CoNi2Cu3 (#156), substitutional Ga impurity at the Ni site (GaNi) (next to 6 Cu and 6 Ni), 25% Ga doping; PBEsol (remark: doubtful); density of states within about 0.4 eV of the Fermi energy 0.803 states/eV per atom; spin polarization ratio near the Fermi energy -47.22 %; cell spin magnetic moment 4.477 Bohr magnetons
AlB2-type YB2; LDA; density of states within about 0.4 eV of the Fermi energy 0.354 states/eV per atom
TaMoSe4, substitutional Nb impurity at the Ta site (NbTa) in a sheet, 16.7% Nb doping; PBE (remark: doubtful); density of states within about 0.4 eV of the Fermi energy 0.515 states/eV per atom
NbTaAl6 (Cmmm); LDA; density of states within about 0.4 eV of the Fermi energy 0.177 states/eV per atom
ordered In0.5Ga0.5Te (#123), neutral In vacancy (VIn), 32 atoms per supercell; PBE; density of states within about 0.4 eV of the Fermi energy 0.419 states/eV per atom
ordered W0.75Mo0.25Si2 (#10), neutral W vacancy (VW) (site 2 of 2), 24 atoms per supercell; r2SCAN+D3(BJ); density of states within about 0.4 eV of the Fermi energy 0.088 states/eV per atom
ThSb2 (#67), substitutional Sn impurity at the Sb site (SnSb) (5-fold site), doped at 1 in 16, biaxially strained by +1.5% in the (110) plane; PBEsol; density of states within about 0.4 eV of the Fermi energy 0.521 states/eV per atom
ordered Ta0.5Nb0.5C (#12); PBE; density of states within about 0.4 eV of the Fermi energy 0.315 states/eV per atom
omega-phase Zr, neutral C interstitial (C_i), 36 atoms per supercell; PBE; density of states within about 0.4 eV of the Fermi energy 1.029 states/eV per atom
NiRuSi4 (#123); PBEsol; density of states within about 0.4 eV of the Fermi energy 0.336 states/eV per atom
Hf3TiAuZn (#8); WC; density of states within about 0.4 eV of the Fermi energy 0.651 states/eV per atom
TaWSSe3 (#156); rev-vdW-DF2 (remark: doubtful); density of states within about 0.4 eV of the Fermi energy 0.384 states/eV per atom